Simulation summary

At the r2SCAN meta-GGA level, ordered GaAs$_{0.8}$Sb$_{0.2}$ in R$\bar{3}$m, #166 shows a density of 6.418 g/cm³, a mean distance to the nearest neighbour of 2.639 Å, a lattice constant a of 3.800 Å, a lattice constant c of 47.79 Å and a mean distance from the Ga site to its 6 nearest neighbours of 2.717 Å.